DFT results

Calculations on the reaction Ru(EtCp)2* → Ru(cyclo[C(CHCH3)CHCHCHCH])(EtCp)* + H* on Ru(0001) precovered with 1.3 (EtCp) per nm² (slab area 1.59 × 10⁻¹⁴ cm² per cell) with optB88-vdW//rev-vdW-DF2 (remark: the same calculation in rev-vdW-DF2 missed its lab check on clean surfaces' barriers; any barrier to entering the layer is left out) yield an energy of the activated complex relative to the reactant in the gas phase of -0.59 eV.
With ωB97X-D3(BJ), we obtain for gaseous Al(SiCl3)Cl2⁻ (doublet, anion of: dichloro(trichlorosilyl)aluminium) a Hirshfeld charge q(Al) of 0.08 e, a Hirshfeld charge on the trichlorosilyl ligand of -0.42 e, a Hirshfeld charge on each terminal Cl atom bonded to the central Al of -0.33 e, a net Hirshfeld spin population at the Al site of 0.70, a Hirshfeld spin population on the trichlorosilyl ligand of 0.16 and a Hirshfeld spin density on each terminal Cl of the central Al atom of 0.07.